hybrid DFT (HSE06) run on interfacial O-vacancy–NH complex at the amorphous SiO2/β-Ga2O3(-201) interface, 1.0 Å into the β-Ga2O3 from interface 1 (remark: one site in one model; the passivant doesn't stay bonded at the defect; not checked against measurements) finished: binding energy (positive if bound) relative to a free NH radical (charge +2 before and after) = 2.07 eV, binding energy (positive if bound) relative to a free NH radical (charge +1 before and after) = 5.09 eV, binding energy (positive if bound) relative to a free NH radical (charge 0 before and after) = 7.33 eV, binding energy (positive if bound) relative to a free NH radical (Fermi level at mid-gap of β-Ga2O3) = 4.18 eV, binding energy (positive if bound) relative to a free NH radical (Fermi level at the CBM of β-Ga2O3) = 7.33 eV